Calculated properties

[RPA@r2SCAN] AlSe2 (space group P-3m1): energy of formation = -0.6 eV per atom
[DFT-PBEsol] Ba2Cu6In (space group P-3m1), on the lattice of Ba2Ag6In: reflectance at 589 nm = 61.38 %, refractive index at 589 nm = 1.962, extinction coefficient at 589 nm = 3.398, refractive index at 193 nm = 0.799, extinction coefficient at 193 nm = 1.326